Calculated properties

MoPt2-type WPt₂, Sn substituting for Pt, 1 in 18 / PET-MAD-S 1.6 (machine-learned potential) / substitution energy 1.5 eV
Cu₂In₂Se₃S (C2, no. 5) / PBE0-1/3 / cell volume per atom 24 Å^3/atom
yttrium tetraboride (P4/mbm, no. 127), vanadium substituting for Y, 1 in 8 / HSE / D(E) averaged from about 0.4 eV below to about 0.4 eV above EF 0.115 states/eV per atom / spin polarization P close to the Fermi level 14.56 % / cell spin magnetic moment 2.001 μB / maximum site-projected spin moment 2.364 μB
PdInPb (Ima2, no. 46) / r²SCAN / transverse wave speed cT in a polycrystalline solid 1.613 km s⁻¹ / Debye temperature from elastic constants 193.0 K
dicesium uranium hexabromide (Fm3̄m, no. 225) / r²SCAN (remark: doubtful) / D(E) averaged from about 0.2 eV below to about 0.2 eV above EF 0.934 states/eV per atom / spin polarization P close to the Fermi level 100 %
Rb₂YScS₄ (P3̄m1, no. 164) / GGA-PBEsol / cell volume per atom 25 Å^3/atom
Cu₅Al₂Si (I4/mmm, no. 139), (100) surface plane, 3.8 Å film / GGA-PBEsol / surface energy 1.5 J/m^2
NbW₃Se₇Te (P3m1, no. 156), I substituting for Se (site 4 of 7), 1 in 21 / r2SCAN+D3(BJ) / unit cell dimension a 3.372 angstrom / unit cell dimension c 26.47 angstrom / mean dopant-site bond length (CN = 3) 2.809 angstrom / volume change per atom 1.457 %
HfCo₄Zn₈ (C2/m, no. 12), neutral H at an interstitial site, 26-atom cell / GGA-PBEsol / D(E) averaged from about 0.4 eV below to about 0.4 eV above EF 0.703 states/eV per atom / spin polarization P close to the Fermi level -30.88 % / cell spin magnetic moment 6.941 μB / maximum site-projected spin moment 1.010 μB
anatase titanium(IV) oxide (I4₁/amd, no. 141), Pd substituting for Ti, 25% Pd / GW (G₀W₀@r2SCAN) / calculated max. energy gap near EF 2.518 eV / calculated gap between the highest occupied and lowest unoccupied levels 2.518 eV; vs measured: undoped TiO2 (anatase, I41/amd): band gap 3.2 eV (bulk value)
CoAl2TeO8 (Cmmm), (010) surface, 9.5 Å film / HSE / calculated Eg 1.2 eV
In₈Sn (I4/mmm, no. 139), (110) surface plane, 13.6 Å film / r²SCAN / electron work function 4.1 eV